Simulation summary

According to PET-OMat-S (machine-learned potential), NbNi (Pmma) (+1.2% uniaxial strain along [001]) has an energy relative to the unstrained cell of 1.525 meV/atom and a uniaxial stress, positive in tension of 2.803 GPa.
According to revPBE0, C4H9N7 (P21/m) has a calculated smallest direct gap of 7.295 eV.
According to r2SCAN+D3(BJ), InGa7Te3Se5 (P3m1, #156) has a volume of 27.2 Å³ per atom.
According to hybrid DFT (HSE06), ZrV2S (Cmcm) (on the lattice of ZrTi2S) has an elastic Debye temperature of 488.5 K.
When unstrained BeTe (F-43m) is measured, the smallest direct gap is 4.1 eV (298 K). At the M08-SO level, B3 BeTe (+2.4% uniaxial deformation along [110], cell otherwise fixed) shows a calculated smallest direct gap of 6.113 eV.
According to DFT (PBEsol), Ag2CdZn3Ga2S8 (P1, #1) (at 4 GPa) has a calculated band gap of 1.59 eV.
According to optB86b-vdW, Al2Ge3 (Fmmm, #69) has a formation energy of 0.16 eV per atom.
At the vdW-DF-cx level, C14H8S6 (P21/c, #14) (at 1 GPa) shows a mean electron effective mass of 2.10 electron masses.
At the PBEsol+DMFT level, CoRu6 (R-3m, #166) shows a largest lasting moment of a d shell in the paramagnet of 0.593 μB, a largest instantaneous moment of a d shell of 1.632 μB and a mass enhancement of the quasiparticles of 1.401.
Measurements on Xe (solid, Fm-3m) at ambient pressure find an exciton binding energy of 1 eV (Γ(3/2) exciton series, VUV absorption exciton series) and a refractive index of 1.443 (at 546.1 nm, solid at the triple point). According to HSE06+BSE, Xe (Im-3m, #229) (at 1.5 GPa) has a binding energy of the lowest direct exciton of 0.882 eV, an energy of the lowest bright exciton of 6.592 eV and a refractive index at 589 nm with excitons of 1.765.
At the AM05 level, Ti2ZnGa (P4/mmm, #123) (+3.6% biaxial strain parallel to (001), zero out-of-plane strain) (remark: doubtful) shows a mean Fermi velocity of 2.364 10⁵ m/s.
In the lab, GaAs0.75Sb0.25 (alloy, F-43m) shows a band gap of 1.08 eV (film, 300 K, photoemission). At the DFT (r2SCAN) level, Ga4As3Sb (P-4m2) shows a calculated band gap of 0.51 eV.